ordered Ta3Te0.5S1.5 (#38) was studied in DFT-r2SCAN (remark: doubtful: it includes the strain energy of another functional's geometry), where its energy of mixing from Ta3Te2 and Ta3S2 in the I4/mmm structure equals -8.263 meV/atom.